Relaxed structures from a DFT study of the As vacancy at the Ga core of the perfect 60° dislocation in GaAs (F-43m)

They can include metastable forms and reference structures, such as a clean host or a free molecule. Learned potentials proposed many of the starting structures, and made any amorphous part.

The defect in the dipole's cell (As287Ga288, charge +1), relaxed in r2SCAN:
575
Lattice="18.9511 -19.7375 -0.8986 22.6495 19.7375 0.508 0 0 16.0337" pbc="T T T"
As 24.859 -0.409 -0.209
Ga 27.106 0.475 -0.218
As 23.032 -3.695 0.018
Ga 18.339 -2.881 0.001
Ga 25.339 -2.851 0.026
Ga 23.191 -6.161 0.145
As 16.102 -3.756 0.087
As 20.64 -16.863 0.21
Ga 23.023 -16.026 0.207
As 23.19 -13.559 0.236
As 25.609 -10.272 0.233
Ga 20.935 -9.447 0.223
As 20.884 -6.985 0.165
As 27.959 -6.913 0.211
Ga 16.269 -6.197 0.223
As 30.336 -3.425 0.194
Ga 16.122 -16.033 0.267
As 16.277 -13.58 0.325
Ga 25.555 -12.765 0.253
Ga 18.586 -12.737 0.264
As 18.629 -10.282 0.266
Ga 27.954 -9.437 0.275
Ga 30.297 -5.989 0.28
Ga 14.068 -9.485 0.384
As 14.009 -7.063 0.388
Ga 11.645 -3.019 0.417
As 11.136 -0.645 0.384
As 11.772 -10.293 0.507
Ga 32.856 -2.746 0.498
Ga 9.475 -6.369 0.62
As 7.162 -7.05 0.724
As 9.47 -3.988 0.745
As 40.415 -0.439 0.666
Ga 35.868 0.436 0.711
As 33.44 -0.315 0.77
As 36.451 2.86 0.843
Ga 5.167 -2.859 0.876
Ga 1.191 0.438 1.048
Ga 32.335 4.03 0.983
As 32.084 6.376 1.047
Ga 34.447 7.039 0.953
As 5.705 -0.443 1.073
Ga 8.133 0.329 1.068
As 8.821 2.742 1.139
Ga 29.813 10.283 1.165
Ga 11.358 3.449 1.268
As 11.315 6.001 1.253
Ga 13.651 6.922 1.33
Ga 27.556 7.063 1.276
As 13.657 9.445 1.278
As 27.528 9.482 1.264
Ga 25.331 13.583 1.341
As 18.405 6.152 1.411
As 25.307 6.195 1.359
Ga 20.708 6.984 1.408
As 20.667 9.445 1.379
Ga 16 10.271 1.351
Ga 22.969 10.284 1.354
As 23.025 12.738 1.381
As 16.061 12.76 1.357
Ga 18.421 13.556 1.398
As 25.501 16.035 1.42
As 14.446 -0.546 1.548
As 16.256 2.833 1.466
As 23.222 2.859 1.517
Ga 18.558 3.686 1.497
Ga 25.449 3.759 1.479
As 18.614 16.02 1.46
Ga 20.989 16.861 1.467
Ga 16.676 0.384 1.671
Ga 23.624 0.419 1.745
As 21.368 -0.439 1.754
As 28.418 -0.182 1.818
As 19.525 -3.714 2.026
Ga 21.801 -2.88 1.99
As 26.65 -3.588 2.07
Ga 14.933 -2.932 2.073
Ga 29.002 -2.664 2.129
Ga 19.534 -16.021 2.221
Ga 22.045 -12.727 2.24
As 22.102 -10.259 2.229
Ga 24.435 -9.436 2.226
As 17.425 -7.009 2.227
As 24.41 -6.951 2.164
Ga 19.704 -6.168 2.16
Ga 26.74 -6.092 2.189
As 17.191 -16.885 2.258
As 19.712 -13.562 2.261
Ga 15.193 -12.714 2.341
As 29.119 -10.317 2.296
Ga 17.491 -9.453 2.274
As 31.475 -6.885 2.311
Ga 30.1 1.563 2.289
As 15.203 -10.285 2.373
Ga 12.87 -6.269 2.411
As 12.75 -3.856 2.399
Ga 10.634 -9.528 2.54
Ga 33.851 -6.12 2.456
As 34.002 -3.634 2.508
As 10.611 -7.13 2.596
Ga 36.438 -2.867 2.569
As 36.948 -0.433 2.69
Ga 39.338 0.42 2.678
Ga 32.408 0.792 2.736
Ga 6.073 -6.209 2.753
Ga 8.459 -3.097 2.792
Ga 35.474 3.829 2.849
As 6.157 -3.779 2.854
As 35.542 6.238 2.942
As 2.264 -0.42 3.046
As 33.162 3.107 2.995
Ga 28.879 3.697 2.997
As 9.047 -0.73 3.094
Ga 4.645 0.434 3.075
As 5.201 2.861 3.107
Ga 7.652 3.619 3.138
Ga 30.968 7.105 3.106
As 30.958 9.504 3.142
As 7.76 6.112 3.163
As 28.754 6.147 3.17
Ga 10.139 6.889 3.236
As 12.669 2.703 3.311
As 24.111 9.459 3.35
Ga 12.487 10.319 3.261
Ga 26.395 10.299 3.282
As 26.427 12.733 3.328
Ga 13.146 0.232 3.43
Ga 14.99 3.635 3.427
As 14.879 6.121 3.358
As 21.88 6.159 3.417
Ga 17.205 6.966 3.402
Ga 24.152 7.014 3.369
As 17.178 9.444 3.364
Ga 19.506 10.264 3.383
As 19.569 12.73 3.399
Ga 21.897 13.564 3.395
Ga 24.429 16.884 3.44
As 19.77 2.857 3.527
As 26.63 2.927 3.452
Ga 22.041 3.704 3.503
As 22.092 16.021 3.46
As 17.901 -0.447 3.723
Ga 20.161 0.41 3.718
Ga 27.018 0.498 3.711
As 24.812 -0.438 3.792
As 23.022 -3.709 4.023
Ga 18.339 -2.88 4.008
Ga 25.326 -2.868 4.027
As 16.102 -3.753 4.095
As 20.638 -16.863 4.217
Ga 23.022 -16.026 4.214
As 23.19 -13.558 4.243
As 25.609 -10.271 4.24
Ga 20.931 -9.451 4.23
As 20.878 -6.991 4.171
As 27.961 -6.91 4.216
Ga 16.271 -6.193 4.231
Ga 23.185 -6.171 4.151
As 30.339 -3.421 4.202
Ga 16.106 -16.034 4.268
As 16.272 -13.581 4.331
Ga 25.555 -12.764 4.26
Ga 18.581 -12.74 4.271
As 18.625 -10.285 4.273
Ga 27.954 -9.435 4.279
Ga 30.299 -5.985 4.28
Ga 14.072 -9.476 4.394
As 14.013 -7.056 4.398
Ga 11.644 -3.022 4.424
As 11.136 -0.648 4.393
As 11.786 -10.285 4.52
Ga 32.855 -2.718 4.497
Ga 9.473 -6.374 4.628
As 7.16 -7.058 4.73
As 40.414 -0.438 4.671
As 33.416 -0.275 4.696
Ga 35.853 0.446 4.683
As 9.47 -3.992 4.752
As 36.431 2.867 4.837
Ga 5.167 -2.859 4.884
Ga 32.102 3.979 5.04
Ga 34.445 7.051 4.975
As 5.705 -0.443 5.081
Ga 8.133 0.329 5.076
Ga 1.19 0.439 5.055
As 8.822 2.742 5.148
As 32.131 6.362 5.071
As 29.885 3.07 5.158
Ga 27.584 6.998 5.2
As 27.538 9.436 5.239
Ga 29.81 10.273 5.169
Ga 11.36 3.45 5.277
As 11.316 6.002 5.261
Ga 13.652 6.922 5.338
As 13.657 9.445 5.286
Ga 25.331 13.583 5.348
Ga 25.448 3.75 5.433
As 18.406 6.152 5.42
As 25.313 6.186 5.362
Ga 20.709 6.984 5.417
As 20.668 9.444 5.387
Ga 16 10.271 5.36
Ga 22.97 10.283 5.361
As 23.026 12.738 5.389
As 16.061 12.761 5.363
Ga 18.421 13.557 5.406
As 25.501 16.035 5.428
As 16.256 2.833 5.476
As 23.216 2.858 5.52
Ga 18.557 3.686 5.507
As 18.613 16.022 5.466
Ga 20.988 16.862 5.473
As 14.447 -0.544 5.556
Ga 16.676 0.385 5.679
As 21.362 -0.443 5.765
As 28.262 -0.362 5.781
Ga 23.615 0.419 5.751
As 19.523 -3.717 6.034
Ga 21.798 -2.884 5.997
As 26.604 -3.659 6.076
Ga 14.934 -2.929 6.081
Ga 28.945 -2.768 6.136
Ga 30.259 0.883 6.125
Ga 19.526 -16.024 6.226
Ga 22.039 -12.735 6.248
As 22.093 -10.27 6.237
Ga 24.424 -9.455 6.234
As 17.423 -7.013 6.235
As 24.39 -6.979 6.171
Ga 19.702 -6.172 6.167
Ga 26.716 -6.139 6.198
As 17.182 -16.884 6.26
As 19.707 -13.566 6.268
As 29.118 -10.316 6.303
Ga 17.488 -9.458 6.283
As 31.475 -6.882 6.315
Ga 15.185 -12.726 6.352
As 15.202 -10.294 6.381
Ga 12.873 -6.262 6.42
As 12.751 -3.851 6.408
Ga 10.64 -9.517 6.547
Ga 33.849 -6.113 6.458
As 34.005 -3.622 6.503
As 10.615 -7.121 6.605
Ga 36.44 -2.858 6.574
As 36.935 -0.422 6.676
Ga 39.328 0.421 6.676
Ga 6.073 -6.211 6.758
Ga 8.46 -3.098 6.799
Ga 32.563 0.716 6.809
As 6.157 -3.781 6.861
Ga 35.453 3.792 6.871
As 33.164 3.076 6.987
As 35.541 6.212 6.951
As 9.047 -0.73 7.102
As 2.263 -0.419 7.053
Ga 4.644 0.435 7.082
As 5.199 2.862 7.115
Ga 7.651 3.619 7.146
Ga 30.995 7.121 7.095
Ga 28.733 3.888 7.19
As 7.759 6.112 7.17
As 28.725 6.292 7.218
Ga 10.139 6.89 7.243
As 30.965 9.518 7.152
As 12.673 2.705 7.321
Ga 12.486 10.321 7.268
Ga 26.404 10.276 7.263
As 26.431 12.718 7.325
Ga 13.148 0.234 7.439
As 26.581 2.897 7.446
Ga 14.995 3.636 7.438
As 14.881 6.122 7.367
As 21.886 6.159 7.423
Ga 17.208 6.966 7.411
Ga 24.161 7.011 7.371
As 17.18 9.444 7.373
As 24.114 9.455 7.355
Ga 19.507 10.264 7.392
As 19.569 12.73 7.408
Ga 21.898 13.564 7.403
Ga 24.428 16.885 7.447
As 19.771 2.856 7.537
Ga 22.043 3.704 7.508
As 22.091 16.022 7.468
As 17.899 -0.447 7.732
Ga 20.158 0.408 7.728
Ga 27.035 0.478 7.735
As 24.815 -0.442 7.797
As 23.014 -3.714 8.032
Ga 18.339 -2.881 8.017
Ga 25.318 -2.879 8.035
As 16.102 -3.753 8.103
As 20.632 -16.863 8.225
Ga 23.017 -16.028 8.222
As 25.606 -10.278 8.249
Ga 20.93 -9.454 8.239
As 20.875 -6.994 8.18
As 27.957 -6.924 8.226
Ga 16.272 -6.193 8.239
Ga 23.181 -6.177 8.16
As 30.333 -3.439 8.208
Ga 16.118 -16.034 8.283
As 16.277 -13.582 8.34
As 23.186 -13.561 8.252
Ga 25.552 -12.769 8.269
Ga 18.583 -12.741 8.281
As 18.625 -10.286 8.282
Ga 27.952 -9.444 8.289
Ga 30.298 -5.997 8.291
Ga 14.074 -9.476 8.4
As 14.015 -7.056 8.406
Ga 11.646 -3.018 8.433
As 11.137 -0.644 8.402
As 11.789 -10.286 8.525
Ga 32.869 -2.75 8.511
Ga 9.476 -6.367 8.636
As 7.163 -7.047 8.739
As 40.407 -0.434 8.674
Ga 35.911 0.441 8.712
As 9.471 -3.987 8.762
As 33.508 -0.33 8.759
Ga 5.167 -2.859 8.889
As 36.455 2.865 8.852
Ga 32.136 3.97 9.019
Ga 34.448 7.049 8.973
As 5.704 -0.442 9.088
Ga 8.132 0.329 9.083
Ga 1.185 0.438 9.061
As 32.135 6.357 9.069
As 8.821 2.742 9.155
As 29.907 3.095 9.163
Ga 27.559 7.07 9.239
Ga 29.815 10.286 9.175
Ga 11.359 3.45 9.284
As 11.315 6.002 9.269
Ga 13.652 6.923 9.346
As 13.656 9.446 9.293
As 27.527 9.488 9.265
Ga 25.334 13.576 9.347
Ga 25.439 3.743 9.444
As 18.41 6.152 9.43
As 25.314 6.185 9.371
Ga 20.715 6.982 9.424
As 20.672 9.444 9.396
Ga 16 10.274 9.365
Ga 22.974 10.282 9.368
As 23.027 12.737 9.396
As 16.06 12.765 9.367
Ga 18.42 13.56 9.413
As 25.502 16.031 9.432
As 16.265 2.836 9.488
As 23.211 2.855 9.534
Ga 18.57 3.687 9.522
As 18.613 16.026 9.471
Ga 20.988 16.865 9.481
As 14.449 -0.541 9.566
Ga 16.68 0.386 9.691
As 21.362 -0.444 9.773
As 28.267 -0.371 9.793
Ga 23.616 0.414 9.757
As 19.521 -3.718 10.044
Ga 21.796 -2.885 10.007
As 26.602 -3.664 10.084
Ga 14.937 -2.927 10.09
Ga 28.946 -2.785 10.141
Ga 30.265 0.881 10.073
Ga 19.529 -16.024 10.241
As 22.092 -10.271 10.246
Ga 24.423 -9.457 10.243
As 17.423 -7.013 10.244
As 24.388 -6.981 10.18
Ga 19.702 -6.172 10.177
Ga 26.715 -6.145 10.206
As 17.187 -16.884 10.278
As 19.708 -13.567 10.279
Ga 22.039 -12.736 10.258
As 29.117 -10.321 10.313
Ga 17.488 -9.458 10.291
As 31.474 -6.891 10.326
Ga 15.188 -12.726 10.358
As 15.203 -10.293 10.389
Ga 12.875 -6.26 10.427
As 12.753 -3.849 10.417
Ga 10.645 -9.514 10.55
Ga 33.851 -6.129 10.471
As 34.011 -3.644 10.521
As 10.617 -7.119 10.613
Ga 36.446 -2.867 10.586
As 36.965 -0.434 10.706
Ga 39.346 0.419 10.696
Ga 6.074 -6.203 10.766
Ga 8.46 -3.094 10.808
Ga 32.564 0.715 10.799
As 6.157 -3.774 10.87
Ga 35.464 3.791 10.876
As 33.173 3.074 10.987
As 35.545 6.211 10.952
As 9.047 -0.727 11.111
As 2.259 -0.421 11.06
Ga 4.641 0.433 11.09
As 5.198 2.86 11.122
Ga 30.998 7.128 11.084
Ga 7.65 3.617 11.154
Ga 28.751 3.908 11.167
As 7.758 6.109 11.179
As 28.724 6.312 11.231
As 30.969 9.524 11.156
As 12.671 2.706 11.328
Ga 10.138 6.887 11.252
Ga 12.486 10.315 11.277
Ga 26.392 10.306 11.283
As 26.427 12.74 11.341
Ga 13.147 0.236 11.447
Ga 14.992 3.637 11.445
As 14.88 6.124 11.375
As 21.889 6.159 11.437
Ga 17.207 6.969 11.418
Ga 24.163 7.008 11.379
As 17.179 9.447 11.38
As 24.115 9.455 11.366
Ga 19.507 10.266 11.398
As 19.569 12.733 11.414
Ga 21.898 13.566 11.41
As 26.603 2.906 11.456
Ga 22.068 3.705 11.534
As 22.091 16.024 11.475
Ga 24.429 16.881 11.453
As 19.79 2.859 11.557
As 17.907 -0.443 11.743
Ga 20.169 0.41 11.741
Ga 27.037 0.484 11.744
As 24.82 -0.441 11.803
As 23.017 -3.711 12.042
Ga 18.342 -2.878 12.027
Ga 25.323 -2.879 12.045
As 16.105 -3.751 12.113
As 20.639 -16.865 12.234
Ga 23.022 -16.029 12.231
Ga 20.93 -9.453 12.248
As 20.875 -6.993 12.19
As 27.957 -6.925 12.235
Ga 16.274 -6.191 12.248
Ga 23.182 -6.175 12.169
As 30.334 -3.445 12.215
Ga 16.115 -16.033 12.299
As 23.188 -13.561 12.261
Ga 25.553 -12.769 12.278
Ga 18.582 -12.74 12.291
As 18.624 -10.286 12.292
As 25.606 -10.277 12.258
Ga 27.952 -9.444 12.298
Ga 30.298 -6.002 12.3
As 16.274 -13.581 12.351
Ga 14.077 -9.474 12.407
As 14.017 -7.054 12.414
Ga 11.646 -3.016 12.441
As 11.137 -0.642 12.41
As 11.791 -10.282 12.531
Ga 32.868 -2.759 12.519
Ga 9.478 -6.364 12.643
As 7.163 -7.041 12.747
As 40.413 -0.437 12.694
Ga 35.906 0.436 12.722
As 9.472 -3.984 12.77
As 33.496 -0.335 12.757
Ga 5.167 -2.858 12.901
As 36.443 2.864 12.867
Ga 32.146 3.986 13.003
Ga 34.461 7.053 12.973
As 5.703 -0.442 13.097
Ga 8.132 0.329 13.093
Ga 1.19 0.436 13.074
As 32.144 6.367 13.059
As 8.82 2.742 13.164
As 29.928 3.078 13.164
Ga 27.552 7.097 13.232
Ga 29.819 10.294 13.178
Ga 11.358 3.45 13.293
As 11.315 6.002 13.278
As 13.656 9.445 13.304
As 27.528 9.509 13.279
As 18.407 6.153 13.437
As 25.321 6.192 13.389
Ga 13.651 6.923 13.355
Ga 20.711 6.985 13.433
As 20.669 9.446 13.403
Ga 16 10.271 13.376
Ga 22.971 10.285 13.376
As 23.025 12.739 13.405
As 16.061 12.76 13.382
Ga 18.421 13.557 13.423
Ga 25.331 13.583 13.365
As 25.501 16.035 13.444
As 16.259 2.835 13.493
Ga 18.561 3.688 13.526
Ga 25.501 3.752 13.476
As 18.615 16.022 13.486
Ga 20.99 16.862 13.492
As 14.448 -0.542 13.573
As 23.261 2.863 13.567
Ga 16.678 0.386 13.697
As 21.382 -0.434 13.787
As 28.253 -0.378 13.803
Ga 23.644 0.419 13.777
Ga 21.805 -2.877 14.018
As 19.528 -3.712 14.053
As 26.604 -3.66 14.095
Ga 14.936 -2.927 14.098
Ga 28.95 -2.788 14.149
Ga 30.254 0.849 14.088
Ga 19.534 -16.024 14.247
As 24.39 -6.977 14.189
Ga 19.705 -6.168 14.187
Ga 26.716 -6.14 14.215
As 17.193 -16.886 14.285
As 19.71 -13.566 14.287
Ga 22.042 -12.734 14.266
As 22.094 -10.269 14.255
As 29.117 -10.317 14.323
Ga 17.489 -9.457 14.302
Ga 24.425 -9.454 14.251
As 17.425 -7.012 14.253
As 31.474 -6.884 14.339
Ga 15.188 -12.727 14.37
As 15.2 -10.294 14.398
Ga 12.877 -6.259 14.435
As 12.753 -3.848 14.425
Ga 33.851 -6.123 14.483
As 34.008 -3.636 14.536
Ga 10.649 -9.506 14.555
As 10.618 -7.113 14.621
Ga 36.442 -2.865 14.597
As 36.942 -0.43 14.727
Ga 39.335 0.418 14.709
Ga 6.073 -6.207 14.778
Ga 8.46 -3.096 14.817
Ga 32.546 0.669 14.81
As 6.156 -3.777 14.879
Ga 35.465 3.793 14.899
As 33.142 3.042 14.975
Ga 28.676 4.044 14.979
As 35.535 6.211 14.962
As 9.046 -0.729 15.12
As 2.264 -0.42 15.072
Ga 4.645 0.434 15.101
As 5.201 2.861 15.132
Ga 31.023 7.153 15.064
Ga 7.652 3.619 15.164
As 7.759 6.112 15.189
As 30.971 9.542 15.164
As 12.67 2.704 15.336
As 28.736 6.383 15.259
Ga 10.139 6.889 15.262
Ga 12.486 10.319 15.288
Ga 26.393 10.298 15.309
As 14.879 6.122 15.383
As 21.883 6.161 15.443
Ga 17.206 6.967 15.427
Ga 24.155 7.016 15.393
As 17.178 9.444 15.389
As 24.111 9.46 15.374
Ga 19.506 10.265 15.408
As 19.569 12.73 15.424
As 26.427 12.734 15.354
Ga 21.898 13.564 15.42
Ga 13.147 0.233 15.455
As 26.684 2.908 15.549
Ga 14.991 3.635 15.452
Ga 22.05 3.706 15.536
As 22.092 16.022 15.486
Ga 24.429 16.884 15.465
As 19.777 2.858 15.554
As 17.902 -0.447 15.748
Ga 20.162 0.41 15.744
